Simulation summary

substitutional Ru on the Ir site at the Σ3 (112)[1$\bar{1}$0] symmetric tilt grain boundary of CsCl-type IrAl, one solute atom per 0.88 nm² / DFT-PBEsol (remark: not checked against measurements) / min E$_{seg}$ vs. substitutional solute in bulk IrAl (E$_{seg}$ < 0: segregation favored): 0.17 eV